DFT results

[DFT-r2SCAN] Os2Al3 (space group I4/mmm, No. 139), isolated [110] nanowire with a diameter of 0.77 nm, made, 15 atoms/cell, cell formula Al9Os6: share of the bulk's bonds lost in the ideal cut (bonds of up to 3.2 Å) = 34 %, share of undercoordinated atoms in the ideal cut = 93 %
[DFT-r2SCAN] Al3Zr (zirconium trialuminide) (space group I4/mmm, No. 139), isolated [110] nanowire with a diameter of 0.48 nm, made, D0₂₃-type, 6 atoms per period along the axis, Al4Zr2: share of the bulk's bonds lost in the ideal cut (bonds of up to 3.4 Å) = 56 %, share of undercoordinated atoms in the ideal cut = 100 %
[DFT-r2SCAN] VSi2 (vanadium disilicide) (space group P6_222, No. 180), isolated [0001] nanowire with a diameter of 0.82 nm, made, 27 atoms/cell, cell formula V9Si18: share of the bulk's bonds lost in the ideal cut (bonds of up to 2.99 Å) = 30 %, share of undercoordinated atoms in the ideal cut = 81 %
[DFT-r2SCAN] Ta2Si (space group I4/mcm), free-standing 0.84 nm diameter [110] nanowire, 30 atoms per repeat, as Ta20Si10: share of the bulk's bonds lost in the ideal cut (bonds of up to 3.16 Å) = 30 %, share of undercoordinated atoms in the ideal cut = 83 %
[DFT-r2SCAN] Al2Sc (space group Fd-3m, No. 227), isolated [110] nanowire with a diameter of 1.19 nm, made, 33 atoms/cell, cell formula Al22Sc11: share of the bulk's bonds lost in the ideal cut (bonds of up to 3.76 Å) = 24 %, share of undercoordinated atoms in the ideal cut = 70 %
[DFT-r2SCAN] OsSi (osmium monosilicide) (space group Pm-3m, No. 221), isolated [111] nanowire with a diameter of 0.94 nm, made, 28 atoms/cell, cell formula Os14Si14: share of the bulk's bonds lost in the ideal cut (bonds of up to 3.05 Å) = 27 %, share of undercoordinated atoms in the ideal cut = 71 %
[DFT-r2SCAN] Pt2Si (diplatinum silicide) (space group I4/mmm, No. 139), isolated [001] nanowire with a diameter of 0.77 nm, made, 18 atoms/cell, cell formula Pt12Si6: share of the bulk's bonds lost in the ideal cut (bonds of up to 2.97 Å) = 36 %, share of undercoordinated atoms in the ideal cut = 83 %
[DFT-r2SCAN] Al3Hf (space group I4/mmm), free-standing 0.94 nm diameter [001] nanowire, D022 structure, 36 atoms per repeat, as Al27Hf9: share of the bulk's bonds lost in the ideal cut (bonds of up to 3.33 Å) = 30 %, share of undercoordinated atoms in the ideal cut = 78 %